We ran optB88-vdW on the (11-20) surface of Sc2HfIr2 (space group P-3m1) (8.9 Å film) and found that its work function is 4.00 eV.
We ran HSE12s on the monoclinic Cu4 Pt3 (100) surface (space group #12) (10.4 Å film) and found that its work function is 4.60 eV.
When the (001) surface of NbFeGe (space group Pnma) (10.5 Å film) is calculated with vdW-DF, the work function is 3.93 eV.
When the monoclinic C2 Ti2 V1 (001) surface (space group #12) (11.0 Å film) is calculated with r²SCAN, the work function is 2.93 eV.
When the tetragonal Cu1 Ga2 Pd3 (110) surface (space group #123) (6.6 Å film) is calculated with r²SCAN, the work function is 4.82 eV.
We ran N12 on the (110) surface of Ti4MoIr5 (space group P4/mmm) (8.1 Å film) and found that its work function is 4.00 eV.
We ran r2SCAN+SOC on the orthorhombic Ba1 Mg5 Pt2 (010) surface (space group #71) (12.2 Å film) and found that its work function is 3.15 eV.
We ran HSE on the tetragonal In5 Nb2 (100) surface (space group #127) (5.0 Å film) and found that its work function is 4.45 eV.
When the (100) surface of CaCo2P2 (space group I4/mmm) (7.6 Å film) is calculated with r2SCAN+rVV10, the work function is 4.19 eV.
When the tetragonal Sc4 Y1 (110) surface (space group #139) (4.7 Å film) is calculated with rev-vdW-DF2, the work function is 2.89 eV.
When the tetragonal Al5 Ni2 Pt2 Rh1 (110) surface (space group #123) (8.3 Å film) is calculated with HSE, the work function is 4.85 eV.
When the tetragonal Ge1 Ti1 V1 (101) surface (space group #129) (9.5 Å film) is calculated with r²SCAN, the work function is 3.09 eV.
When the tetragonal Ca2 P1 Sb2 Sc2 (100) surface (space group #139) (7.2 Å film) is calculated with SG4, the work function is 3.27 eV.
When the (110) surface of Zr3TiRh4 (space group P4/mmm) (11.0 Å film) is calculated with optB88-vdW, the work function is 4.20 eV.
When a (0001) film of MgGa2 (about 10 Å thick, with Sn for the outermost Ga) is calculated with r²SCAN, the work function is 4.59 eV.
We ran r²SCAN on the orthorhombic Rh3 W1 (100) surface (space group #59) (10.8 Å film) and found that its work function is 5.09 eV.